DFT results

At the r²SCAN level, Ir2CeB2 (space group Fddd) shows an optical absorption per unit volume of a small spherical particle in water between 400 and 700 nm of 11 μm²/μm³ and an optical absorption per unit volume of a small spherical particle in water between 700 and 1350 nm of 7.8 μm²/μm³.
According to r²SCAN, Ga8Mg (space group I4/mmm) has an average interband ε₂ between 800 and 2500 nm of 124.
At the r²SCAN level, RuMg2La (space group Pnma) shows an imaginary dielectric function ε_2 (interband only) at 0.5 eV of 54, an imaginary dielectric function ε_2 (interband only) at 0.75 eV of 24, an imaginary dielectric function ε_2 (interband only) at 1 eV of 30, an imaginary dielectric function ε_2 (interband only) at 1.25 eV of 22, an imaginary dielectric function ε_2 (interband only) at 1.5 eV of 18 and an imaginary dielectric function ε_2 (interband only) at 2 eV of 19.
At the r²SCAN+rVV10 level, AgMnI4O12 (space group P-1) shows a T_N of 2.5 K, a MFA critical temperature T_c of 11 K, a Curie-Weiss temperature θ_CW of -9.3 K, an energy width of the spin-wave spectrum of 1.3 meV, a highest magnon speed of 0.89 km/s and a slowest spin-wave velocity v_sw of 0.18 km/s.
At the r²SCAN+rVV10 shifted to the HSE06 gap level, EuH6S4O16 (space group P-1) shows a direct absorption edge (α = 1 μm⁻¹) of 4.74 eV, a calculated optical absorption onset relative to E_g of 1.03 eV, a direct absorption edge (α = 10 μm⁻¹) of 10.77 eV, a linear absorption coefficient (direct transitions, 589 nm) of 0.00 per μm and an ideal PCE at 0.5 μm absorber thickness (direct transitions only) of 0.0 %.
According to r²SCAN+U, Mg6CuCaO8 (space group P4/mmm) has an unscreened Drude plasma frequency ħω_p of 1.29 eV, a minimum unscreened plasma energy over polarizations of 0.17 eV, a lowest plasmon excitation energy of 19.83 eV, an interband absorption onset energy of 0.63 eV, an opaque-surface solar absorptance α_sol of 90 % and a luminous transmittance T_lum for a 10 nm thin film of 95 %.
According to r²SCAN, RuMoV6 (space group P4/mmm) has a 11 component of the elastic stiffness tensor in Voigt notation of 299 GPa, a 12 component of the elastic stiffness tensor in Voigt notation of 224 GPa, a 13 component of the elastic stiffness tensor in Voigt notation of 157 GPa, a 33 component of the elastic stiffness tensor in Voigt notation of 361 GPa, a 44 component of the elastic stiffness tensor in Voigt notation of 41.1 GPa and a 66 component of the elastic stiffness tensor in Voigt notation of 105 GPa.
At the r²SCAN+rVV10 level, Cu2ZnSI2 (space group Cmc21) shows a zz component of the Cu electric-field-gradient tensor in its principal axis system of -4.12 ×10²¹ V/m², a η_Q(Cu) of 0.08, a modulus of the copper nuclear quadrupole coupling e²Qq/h of 21.9 MHz, a highest nuclear quadrupole resonance frequency of copper of 11.0 MHz, a zz component of the Zn electric-field-gradient tensor in its principal axis system of -8.24 ×10²¹ V/m² and a η_Q(Zn) of 0.48.
According to r²SCAN, ZnPtSr2 (space group P21/m) has an optical absorption per unit volume of a small spherical particle in water between 400 and 700 nm of 30 μm²/μm³ and an optical absorption per unit volume of a small spherical particle in water between 700 and 1350 nm of 9.6 μm²/μm³.
At the r²SCAN level, PtAg2Au5 (space group Pbam) shows a 5d-projected electron count per Pt site in the occupied bands of 9.3, a normalized first moment of the occupied Pt 5d projected density of states about E_F of -2.34 eV, a 4d-projected electron count per Ag site in the occupied bands of 9.9, a normalized first moment of the occupied Ag 4d projected density of states about E_F of -4.42 eV, a 5d-projected electron count per Au site in the occupied bands of 9.8 and a normalized first moment of the occupied Au 5d projected density of states about E_F of -4.25 eV.
At the r²SCAN level, the 99Ru Mössbauer resonance in Zn11RuLa (space group C2/m) shows a ruthenium isomer shift referenced to metallic ruthenium of -0.44 mm/s, a ruthenium nuclear quadrupole coupling e²Qq of 0.16 mm/s, a zz component of the Ru electric-field-gradient tensor in its principal axis system of 2.12 ×10²¹ V/m² and a η_Q(Ru) of 0.12.
According to r²SCAN, ErFe4B (space group P6/mmm) (remark: metallic, and in good metals electrons carry most of the heat) has a PBEsol Wiedemann-Franz electronic thermal conductivity κ_el at 300 K of 24 W/(m·K), a Pugh ratio (K/G) of 1.71, a longitudinal wave velocity of 5.69 km/s, a shear wave velocity of 3.26 km/s, a mean acoustic wave velocity of 3.63 km/s, a T_Debye of 460 K and a lower limit of lattice thermal conductivity of 1.2 W/(m·K).
At the r²SCAN + SOC level, beta-hafnium nitride bromide shows a spin splitting of the valence band of 0.00 meV, a coefficient α of the SOC-induced valence-band spin splitting of 0.00 eV Å, a conduction band spin-splitting energy of 0.00 meV and a spin-splitting parameter α of the conduction band of 0.00 eV Å.
At the r²SCAN level, Pd4Sr3Si2 (space group C2/m) shows a mean atomic volume of 22.4 Å³/atom.
According to HSE06, CoTlRbBr4 (space group P21/m) has a calculated energy gap of 3.96 eV.
According to r²SCAN, AuPd2Mg2Sc5 (space group P4/mbm) has an optical absorption per unit volume of a small spherical particle in water between 400 and 700 nm of 25 μm²/μm³ and an optical absorption per unit volume of a small spherical particle in water between 700 and 1350 nm of 6.4 μm²/μm³.
According to r²SCAN, MoWV (space group Amm2) has a bare plasma frequency ω_pl of 6.14 eV, an rms electron group velocity at E_F of 7.11 ×10⁵ m/s, a resistivity–mean free path product (ρλ) of 9.90 ×10⁻¹⁶ Ω m², a ħω_p,min of 5.77 eV, a maximum plasma energy ħω_p of 6.40 eV and a ρλ product along the best axis of 9.09 ×10⁻¹⁶ Ω m².
According to r²SCAN, Zn2Pt2Ti3 (space group Cmmm) has a volume dependence of the magnetic moment, ∂ln m/∂ln V of 0.98 and a hydrostatic bulk modulus of 164 GPa.
According to r²SCAN, Pd9Au2Bi4 (space group P-3m1) has a (ρλ)_max (worst transport axis) of 32.0 ×10⁻¹⁶ Ω m².
According to r²SCAN+rVV10, ThK2Br2Cl4 (space group I4/mmm) has a mean Bader charge on potassium atoms of 0.90 e, a mean Bader charge on thorium atoms of 2.52 e, a mean Bader charge on bromine atoms of -0.71 e and a mean Bader charge on chlorine atoms of -0.73 e.
According to r²SCAN, TaNbMo (space group Fmm2) has a 11 component of the elastic stiffness tensor in Voigt notation of 340 GPa, a 12 component of the elastic stiffness tensor in Voigt notation of 146 GPa, a 13 component of the elastic stiffness tensor in Voigt notation of 166 GPa, a 22 component of the elastic stiffness tensor in Voigt notation of 271 GPa, a 23 component of the elastic stiffness tensor in Voigt notation of 172 GPa and a 33 component of the elastic stiffness tensor in Voigt notation of 326 GPa.
At the r²SCAN+rVV10 level, MnYB (space group P4/nmm) shows an imaginary dielectric function ε_2 (interband only) at 3 eV of 11 and an imaginary dielectric function ε_2 (interband only) at 5 eV of 6.8.
At the r²SCAN+rVV10 level, PtKCsH2 (space group R3m) shows a mean atomic volume of 28.0 Å³/atom.
At the r²SCAN level, Ni2ZrY (space group Amm2) shows a bare plasma frequency ω_pl of 4.03 eV, an rms electron group velocity at E_F of 3.93 ×10⁵ m/s, a resistivity–mean free path product (ρλ) of 12.5 ×10⁻¹⁶ Ω m², a ħω_p,min of 3.59 eV, a maximum plasma energy ħω_p of 4.31 eV and a ρλ product along the best axis of 11.4 ×10⁻¹⁶ Ω m².